First-principles data

r2SCAN+rVV10 run on tetragonal CsCmTe₄ in P4/nbm finished: average atomic basin volume of cesium from Bader analysis = 40.8 Å³, ⟨V_Bader⟩(Cm) = 21.5 Å³, average atomic basin volume of tellurium from Bader analysis = 39.9 Å³
r2SCAN meta-GGA run on orthorhombic Ni₈SiP₂ in Immm finished: average atomic basin volume of nickel from Bader analysis = 10.2 Å³, average atomic basin volume of silicon from Bader analysis = 10.6 Å³, average atomic basin volume of phosphorus from Bader analysis = 12.5 Å³
r2SCAN meta-GGA run on orthorhombic MgYB in Cmcm finished: average atomic basin volume of yttrium from Bader analysis = 17.6 Å³, average atomic basin volume of magnesium from Bader analysis = 26.0 Å³, average atomic basin volume of boron from Bader analysis = 14.4 Å³
r2SCAN meta-GGA run on tetragonal Ni₄CaSi₂ in P4₂/mnm finished: average atomic basin volume of calcium from Bader analysis = 11.7 Å³, average atomic basin volume of nickel from Bader analysis = 13.0 Å³, average atomic basin volume of silicon from Bader analysis = 14.3 Å³
r2SCAN meta-GGA run on monoclinic GaAu₃La₃ in C2/m finished: average atomic basin volume of lanthanum from Bader analysis = 23.8 Å³, average atomic basin volume of gold from Bader analysis = 30.4 Å³, average atomic basin volume of gallium from Bader analysis = 19.5 Å³
r2SCAN meta-GGA run on monoclinic AuPd₈Sc₂ in C2/m finished: average atomic basin volume of scandium from Bader analysis = 9.9 Å³, average atomic basin volume of palladium from Bader analysis = 17.2 Å³, average atomic basin volume of gold from Bader analysis = 18.1 Å³
r2SCAN+rVV10 run on triclinic C₁₆H₂₄N₂NiO₁₀S₂ in P1̄ finished: average atomic basin volume of nitrogen from Bader analysis = 9.4 Å³, average atomic basin volume of hydrogen from Bader analysis = 4.4 Å³, average atomic basin volume of nickel from Bader analysis = 8.9 Å³, average atomic basin volume of carbon from Bader analysis = 9.3 Å³, average atomic basin volume of oxygen from Bader analysis = 15.8 Å³, average atomic basin volume of sulfur from Bader analysis = 23.9 Å³
r2SCAN meta-GGA run on triclinic Mn₈CrSc₃ in P1 finished: average atomic basin volume of scandium from Bader analysis = 12.1 Å³, average atomic basin volume of chromium from Bader analysis = 17.2 Å³, average atomic basin volume of manganese from Bader analysis = 18.4 Å³